DFT results

Within DFT-PBEsol, InAlO3 [R-3c] is found to have a hole eff. mass (directional harmonic avg.) of 1.738 m0, a modulus of rigidity (Hill average) of 76.42 GPa, an E_VRH of 203.0 GPa, an elastic constant C11 of 328.9 GPa and an elastic constant C12 of 228.9 GPa.

Si6GeSn5 [P3m1] (-3% equibiaxial strain in (0001)) was studied in GFN1-xTB (tight binding), where its atomic volume equals 25.5 A^3/atom.

ordered Mg0.75Zn0.25O [P4/mmm] was studied in GW (G0W0 from PBE), where its computed band gap E_g equals 4.35 eV.

Within CHGNet 0.3.0 (machine-learned potential), TaVSe5 (tantalum vanadium selenide) [I4mm] (at p = 4 GPa) is found to have an atomic volume of 32.4 A^3/atom.